We ran r2SCAN with HSE06 band edges on the Sm–3C-SiC (110) interface (remark: this method failed its lab check; 4f levels left out) and found that its electron barrier is 0.81 eV and its hole barrier is 1.41 eV.

When a film of cubic MgPd (110) on chalcopyrite AgInTe2 (110) is calculated with r2SCAN+rVV10, the shortest distance across is 2.60 Å and the interface dipole is -0.47 eV.

When Fm-3m LiI(110) on Aea2 Si2CN4(100) is calculated with r2SCAN+rVV10, the work of separation is 0.49 J/m², the shortest distance across is 1.98 Å and the interface dipole is -0.21 eV.

When a film of trigonal Ag2F (01-11) on monoclinic V2O5 (001) is calculated with r2SCAN+rVV10, the shortest distance across is 2.19 Å and the interface dipole is -2.56 eV.

When largely disordered Ni3Ca on amorphous HfO2 is calculated with r²SCAN (remark: a learned potential made the glass; this method failed its lab check), the effective work function is 3.840 eV.

We ran r2SCAN+rVV10 on a film of hexagonal Be (0001) on tetragonal BaAu2O4 (110) (remark: this method failed a lab check: work of separation) and found that its work of separation is 4.55 J/m².

We ran r2SCAN+rVV10 on a film of cubic Dy2O3 (110) on cubic Gd2O3 (110) and found that its work of separation is 3.05 J/m², its shortest distance across is 2.24 Å and its interface dipole is 0.34 eV.

When the C49-TiSi2–O-terminated diamond (110) interface is calculated with r²SCAN, the interface energy is -2.80 J/m².